Calculated properties

1. RbIn(SeO3)2 [Pnma]: r²SCAN band gap Eg neglecting spin-orbit coupling (r2SCAN) 3.89 eV
2. TlF [P4/nmm]: r²SCAN band gap Eg neglecting spin-orbit coupling (r2SCAN) 3.15 eV